Calculated properties

crystal & symmetry & case & functional & remark & result & measured \\
\hline
rhombohedral NaLuPoTe & R3m & 1 + 1 superlattice & PBEsol & - & effective mass of electrons 0.41 mₑ & - \\
orthorhombic TiSiC$_{2}$ & Pmc2$_{1}$ & - & PBEsol & doubtful: it relaxed to a cell whose proportions differ from the given one's by over 8% & mean atomic volume 11.0 Å³/atom & - \\
cubic Ti$_{3}$InO & Pm$\bar{3}$m & - & PBEsol & - & mean atomic volume 14.3 Å³/atom & - \\
CsCl-type TiRu & - & +2.25% shear strain between [001] and [110] & r2SCAN & without LO-TO splitting & ω$_{max}$(Γ) 234 cm-1 & - \\
ScAlGe & Cmcm & - & rSCAN & - & DOS within ~0.2 eV of E$_{F}$ 0.290 states/eV per atom & - \\
Pd3Ir3GeSi2 & P-6 & on the lattice of Pd3Ni3GeSi2 & r2SCAN & - & DOS within ~0.2 eV of E$_{F}$ 0.552 states/eV per atom & - \\
hexagonal manganese diboride (MnB$_{2}$) & P6$_{3}$/mmc & - & HSE06 & - & calculated band gap 0.00 eV & MnB2 (P6/mmm): band gap = 0 eV (a metal, no gap) \\
hexagonal TaCoGe & P6$_{3}$mc & - & r2SCAN & doubtful: the average over energy may be far from the value at the Fermi level itself, and can even change the other way & DOS within ~0.2 eV of E$_{F}$ 0.251 states/eV per atom & - \\
CsCl-type MnPd & - & +3.6% shear strain between [110] and [001] & PBEsol+SOC & not the ground state & net magnetization 2.20 μ_B/atom & - \\
Sn3Ge3S2Te4 & Cm & - & PET-OMat-S (machine-learned potential) & - & bulk elastic modulus 28 GPa & - \\
tetragonal Ta$_{5}$Pd$_{2}$ & I4/mmm & +2.4% biaxial strain in the (001) plane & OFR2 & - & mean atomic volume 17.2 Å³/atom & - \\
rhombohedral ordered Cd$_{0.4}$Hg$_{0.4}$Zn$_{0.2}$S & R3m & - & PET-MAD-S 1.6 (machine-learned potential) & - & ΔE$_{f}$ -0.60 eV/atom & - \\
TiSi3C4 & P3m1 & - & PBEsol & - & θ$_{D}$ from elastic constants 773.9 K & - \\
HgSc₂Se₂Te₂ & #5 & same cell size and shape as HgGa₂Se₂Te₂ & PET-OMat-S (machine-learned potential) & - & minimum optical phonon frequency ω$_{min}$ at the Γ point (imaginary modes negative) 20.21 cm-1 & - \\
rhombohedral ZnIn$_{4}$Sb$_{4}$S & R3m & - & r2SCAN & - & mean atomic volume 32.4 Å³/atom & - \\
orthorhombic Ta$_{2}$HfW$_{3}$ & Cmmm & on the lattice of Ta2NbW3 & r2SCAN & - & EPC constant λ 0.823; mean free path l$_{e}$ of conduction electrons at 300 K 5.728 nm & - \\